Calculated properties

MS0 run on hexagonal scandium selenide (Sc2Se) (space group P63/mmc, hexagonal), S_Se defect, 1 in 8 finished: substitution energy E_sub = -0.56 eV
r2SCAN meta-GGA run on tetragonal vanadium nitride (V4N3) (space group I4/mmm, tetragonal), Ti_V defect (5-fold site), 1 in 20 finished: substitution energy E_sub = -1.24 eV